Calculated properties

SnSi2Ge3 (space group Cm, #8) by rVV10 => E_f 0.07 eV atom⁻¹
ordered Ge0.625Sn0.375 (space group R3m, #160) by r2SCAN+rVV10 => E_f 0.05 eV atom⁻¹
AlCuIr2 (space group P4/mmm, #123) by r2SCAN => E_f -0.41 eV atom⁻¹
ordered In0.125Ga0.5Al0.375As (space group R3m, #160) by SCAN+rVV10 (remark: doubtful: it includes the strain energy of another functional's geometry) => E_f -0.42 eV atom⁻¹